Cd4TeS3 in P-43m | r²SCAN+rVV10 | computed energy gap 1.10 eV
YIrSi(201) surface in P213 | DFT-r2SCAN | E_vac − E_F 4.03 eV
AgCu2AsTe4 in I-42m, neutral V_Te, Te-rich conditions | DFT-r2SCAN | E_form 0.96 eV
TmNb2B6 in P6/mmm | DFT-r2SCAN | B_0 254 GPa
Dy4RuTe in Pnma | DFT-HSE06 (remark: 4f levels left out) | computed energy gap 0.00 eV
Y2CuTe in Cmcm | DFT-HSE06 | computed energy gap 0.00 eV
Hf3ZrTc2 in P4/mmm | DFT-r2SCAN | B_0 138 GPa
Ca3Al3N5 in P-1 | r²SCAN+rVV10 | net spin moment 0.00 μ_B/atom
Ag2Zn2TeO6 in C2/m, neutral V_O, O-rich conditions | DFT-r2SCAN | E_form 2.22 eV
CsGeTaS5(011) surface in P-1 | DFT-r2SCAN (remark: on (011), next to Cs, S and Ta) | r2SCAN activation energy for H2 dissociation from the gas phase 1.734 eV | E_TS(H2 dissociation, r²SCAN) 1.73 eV
Li2Tl2SnTe4 in Ibam | a fit to the RPA's screening (on r²SCAN's bands) | inverse screening length 1.11 Å⁻¹
Li2MgSiSe4 in Pmn21 | DFT-r2SCAN | B_0 37 GPa